| Formula | Symmetry | Theory | Volume [Å³ per atom] |
|---|---|---|---|
| Mn₂Al₁₃ | #2 | r²SCAN | 15.6 |
| Ruddlesden–Popper Sr₃Zr₂O₇ | #36 | r²SCAN | 14.8 |